Calculated properties

| compound | system | functional | remark | result |
|---|---|---|---|---|
| transition state for gas-phase ligand exchange between Pt(CH3)2F4 and Al(CH3)3 to give Pt(CH3)3F3 and Al(CH3)2F | S = 0 pathway | ωB97X-D3(BJ) | - | Pt-F distance (breaking bond) 2.10 Å; Pt-F Mayer bond order (breaking bond) 0.30; Al-C distance (breaking bond) 2.05 Å; Al-C Mayer bond order (breaking bond) 0.72; Pt-C distance (forming bond) 3.05 Å; Pt-C Mayer bond order (forming bond) 0.31 |
| the reaction Si2H6* → 2 SiH3* on Si-terminated TaSi2(10-12) precovered with 9.2 Cl per nm² | 1.53 nm² cell | optB88-vdW//rev-vdW-DF2 | the same calculation in rev-vdW-DF2 missed its lab check on clean surfaces' barriers; the layer has a lower arrangement that the search missed; the surface itself rearranges; counts from the reactant's rearranged layer; the top may be too high, as its layer is in a higher form than the reactant's; may include a further rebuilding of the surface; the layer is metastable; only an estimate, as no saddle converged | energy of the transition state relative to the gas-phase reactant 2.54 eV |
| single copper adatom on Al(111) whose surface layer is a quarter Si | - | r²SCAN+rVV10 | this method missed its lab check on metal adatoms; the added element's arrangement is assumed; one such structure, met by chance | adsorption energy from the free atom, once it has entered or rearranged the surface -4.065 eV |
| reaction Mo(PhEt)2* → Mo(PhEt)* + PhEt* on Mo(321) precovered with 5.4 CO per nm² | 1.67 nm² cell, PhEt: ethylbenzene | harmonic transition-state theory on r²SCAN+rVV10//rev-vdW-DF2 | the same calculation in rev-vdW-DF2 missed its lab check on clean surfaces' barriers; may be too fast, as any rise to the separated fragments isn't counted | log10 of the reaction probability per collision from the gas (300 °C, if the layer doesn't block it) 0.0 |
| amorphous Al2O3 on amorphous InGaZn4O7 | O atom (bonded to 3 Al at 1.76 to 1.80 Å; 1.9 Å into the amorphous Al2O3 from the interface) in a stack | r²SCAN ΔSCF on HSE06 geometries | atoms' shifts narrowly missed their lab check; one small model of the interface | core-level O 1s binding-energy shift (relative to the mean line inside the amorphous Al2O3) 0.83 eV |
| interstitial O atom in the vicinity of the a-Al2O3/a-SiO2 interface | amorphous Al2O3 layer, 5.5 Å away from interface 2, bonded to 1 oxygen when the charge is +2 and to 2 aluminum when it is -2 | HISS | one site in one model; includes a wider rearrangement of the stack; the defect moves or rebonds away from this site; not converged with the cell's size; its depth differs with its charge; the same calculation in HSE06 missed its lab check | transition level above valence band of amorphous Al2O3 (0/-2) 2.97 eV |
| indium gallium oxide (amorphous, 3 In per 1 Ga) | O atom (bonded to 3 In and 1 Ga; 3.43 Å from the defect) at an O vacancy holding one H (charge -1; as H on metal; the missing O was bonded to 3 In and 1 Ga; nearest metals In at 1.9 Å, In at 2.0 Å, Ga at 2.1 Å, In at 2.7 Å and Ga at 3.7 Å) | r2SCAN | not checked against measurements; a learned potential made the glass; it may ionize in a larger cell; metals trap two of the electrons, and in HSE06 such forms are almost never as stable as charge +1; without the cell's charged background, about 0.2 eV higher per unit of positive charge; with the core hole its sign may differ | initial-state O 1s binding-energy shift (relative to its element's mean in the defect-free film) 0.34 eV; initial-state O 1s binding-energy shift (relative to the same atom without the defect) 0.05 eV |
| hydroxylated α-cristobalite SiO2(101) (single silanols, 4.9 OH/nm²) | band of the antisymmetric N-C stretch of CH3 bonded to N (mixed with the rock of CH3 bonded to N; the higher in wavenumber of 2 such; 2 modes per cell) at the reacting site after the step O-Mo(NMe2)3* → O-MoH(NMe2)2* + MeN=CH2 (earlier: Mo(NMe2)4 binds at O-H and loses NMe2 as HNMe2), 1.6 nm² supercell | rev-vdW-DF2 | not checked against measurements; the product may have lower forms | infrared intensity (per cell, field normal to the surface) 16 km/mol |
| single iron adatom at a close-packed step of Ir(100) | - | transition-state theory on RPBE with r²SCAN+rVV10's prefactor | the same calculation in r2SCAN+rVV10 missed its lab check on barriers | rate per path of hopping along the step's foot (25 °C) 2.6 s⁻¹; rate per path of hopping along the step's foot (100 °C) 810 s⁻¹; rate per path of hopping along the step's foot (250 °C) 560000 s⁻¹; rate per path of hopping along the step's foot (400 °C) 2.1e+07 s⁻¹ |
| amorphous InGaZnO4 surface carrying 6.9 × 10¹⁴ OH/cm² | band of the skeletal bend at Al bonded to two Cl and two O (mixed with the Al-Cl stretch of Cl bonded to Al and In; Zn-O stretch of O bonded to Al and two Zn; one mode per cell) at the reacting site before the step O-AlCl2* + H2O → O-AlCl(OH)* + HCl (earlier: AlCl3 monomer binds at O-H and loses Cl as HCl), 1.2 nm² supercell | rev-vdW-DF2 | not checked against measurements; one small patch, and a learned potential made the glass; less sure, as it couples to atoms that were held | infrared intensity (per cell, field normal to the surface) 25 km/mol |
| a-InGaZnO (In:Ga:Zn = 1:2:1) | O atom (bonded to 1 In, 1 Ga and 1 Zn; 3.01 Å from the defect) at interstitial H (charge -1; as H on metal; nearest metals Ga at 1.5 Å, Ga at 2.6 Å, Ga at 2.8 Å, Ga at 3.4 Å and Zn at 3.4 Å) | r2SCAN | such values missed their lab check; a learned potential made the glass; usually not the lowest form at this charge; includes a lasting rearrangement of the glass; the sign means little, as η is near 1 | quadrupole coupling C_Q of ¹⁷O 3.43 MHz; field-gradient asymmetry η 0.98 |
| α-Al2O3 | hafnium–zinc defect pair (Hf(Al)–Zn(Al)), charge +1, spin 1/2, about C1 symmetry, nucleus: O with 4 Al at 1.86 to 1.99 Å, 2.4 Å from the atom with the most spin | HSE06 | HSE06, which gave the structure, may spread the hole too far | principal ¹⁷O hyperfine value (smallest in size) 2.97 MHz; principal ¹⁷O hyperfine value (middle in size) 3.07 MHz; principal ¹⁷O hyperfine value (largest in size) -42.3 MHz; core-polarization part of the isotropic ¹⁷O hyperfine coupling 12.5 MHz |
| AlN | cobalt interstitial, charge state +1, 2 unpaired electrons, free-carrier scattering neglected, defect concentration 1 × 10²⁰ cm⁻³, directionally averaged | PBEsol (partly with r²SCAN force constants) + T-matrix and Boltzmann transport | the same calculation in r2SCAN missed its lab check on dopants that give free carriers; the defect's scattering is probably a little low; leaves out scattering by the defect's spin or reorientation | lattice thermal conductivity at 300 K (with only the defect's force-constant change, as if it had no mass) 207 W/(m K) |
| gaseous InCl3(PMe3) | name: trichloro(trimethylphosphine)indium | binary-encounter-Bethe (BEB) theory on G0W0 levels//ωB97X-D3(BJ) | this method missed its lab check | peak total electron-impact ionization cross section 27.2 Å² |
| reaction Pt(acac)2(g) + 3/4 CH3CH(CH3)OH(g) → Pt(s) + 7/4 Hacac(g) + 3/4 CH3C(CH3)O(g) + 3/8 C2H4(g) + 1/2 CO(g) | Hacac: acetylacetone (enol), acac: acetylacetonate | r²SCAN+rVV10//rev-vdW-DF2 | this method missed its lab check, putting depositions too far uphill | electronic reaction energy -0.05 eV; reaction free energy with each gas at 1 bar (200 °C) -1.64 eV; reaction free energy with each gas at 1 bar (300 °C) -1.94 eV; reaction free energy with each gas at 1 bar (400 °C) -2.22 eV |
| monoclinic Ga2O3 | substitutional sulfur impurity at the oxygen site, charge +1, spin 1/2, on the O site with 3 Ga at a mean 1.91 Å, about C1 symmetry, nucleus: S with 3 Ga at 2.22 to 2.46 Å and 1 O at 2.54 Å, part of the defect and with the most spin | r²SCAN on HSE06 geometries | this charge is never the stable one | quadrupole coupling eQVzz/h of ³³S -28.5 MHz; net spin on the atom (in its Voronoi cell) 0.526 electrons |
| Pd_2 on clean C54 TiSi2(001) | best structure found, including reacted configurations | r²SCAN+rVV10 | this method missed its lab check; may include a change of the surface itself; it reacts with the surface, and a lower structure may well be missing; the thin slab distorts; the surface is metastable, as it has a lower form | binding energy per atom against isolated adatoms (positive if bound) -0.34 eV; binding energy per atom against free atoms (positive if bound) 5.24 eV |
| wurtzite ZnO with Ce on 2.08% of the cation sites and compensating vacancies on 2.08% of the cation sites | stress-free, one quasi-random Zn46CeO48 cell, lowest unconstrained path found for polarization reversal in 48 formula units | PBEsol | not checked against measurements | switching barrier 52.9 meV per formula unit |
| GaN | manganese–fluorine defect pair (Mn(Ga)–F(i)), charge 0, spin 3/2, about Cs symmetry, nucleus: N with 3 Ga at 1.93 to 2.05 Å and 1 Mn at 1.97 Å, 1.97 Å from the atom with the most spin, mean of 2 alike | r²SCAN on HSE06 geometries | in a test radical the isotropic part was over 25% off the all-electron value | isotropic ¹⁴N hyperfine coupling a -0.80 MHz; axial ¹⁴N hyperfine coupling b (A∥ = a + 2b) -2.07 MHz |
| gaseous Fe(C7H3N2)(C5H5) (C7H3N2 has SMILES N#CC1=CC=CC1=C=[N-]) | from the crystal, s.g. P21/m, 2 f.u./primitive cell | rev-vdW-DF2 | - | dipole moment 7.60 D; lowest harmonic wavenumber 36 cm-1; mean Fe-C bond length 2.034 Å |
| the reaction Ni(acac)2(g) + SiH3N(CH3)2(g) → NiSi(s) + 2 Hacac(g) + CH3NCH2(g) + H2(g) | Hacac: acetylacetone (enol), acac: acetylacetonate | r²SCAN+rVV10//rev-vdW-DF2 | this method missed its lab check, putting depositions too far uphill | electronic reaction energy 0.12 eV; reaction free energy with each gas at 1 bar (200 °C) -1.40 eV; reaction free energy with each gas at 1 bar (300 °C) -1.69 eV; reaction free energy with each gas at 1 bar (400 °C) -1.98 eV |
| substitutional chlorine impurity (Cl_O) in amorphous In-Ga-Zn-O of composition In:Ga:Zn = 1:3:6 | O site originally coordinated by Ga (1.83 Å) and three Zn (1.94, 1.94 and 2.40 Å) | HISS | a learned potential made the glass; not checked against measurements; one site in one model | Fermi level, counted upwards from the conduction band minimum, at which the ion takes two electrons and parts into a neutral O vacancy and a distant ion (charge +1) -0.26 eV |
| a-InGaZnO (In:Ga:Zn = 5:1:3) | O atom (bonded to 2 In and 2 Zn; 3.65 Å from the defect) at an O vacancy holding one H (charge +1; as H on metal; the missing O was bonded to 2 In and 2 Zn; nearest metals Zn at 1.8 Å, In at 2.2 Å, In at 2.2 Å, Zn at 2.9 Å and Zn at 3.5 Å) | r2SCAN | such values missed their lab check; a learned potential made the glass | quadrupole coupling C_Q of ¹⁷O 2.02 MHz; field-gradient asymmetry η 0.89 |
| amorphous In-Ga-Zn oxide (In:Ga:Zn = 2:1:3) | Ga atom (bonded to 4 O; 3.18 Å from the defect) at an O vacancy (charge +2; the missing O was bonded to 1 Ga and 3 Zn; nearest metals Zn at 2.2 Å, Ga at 2.2 Å, Zn at 2.2 Å, Zn at 2.6 Å and Ga at 3.2 Å) | LAK on r²SCAN geometries | such values missed their lab check; a learned potential made the glass; includes a lasting rearrangement of the glass | quadrupole coupling C_Q of ⁷¹Ga 21.0 MHz |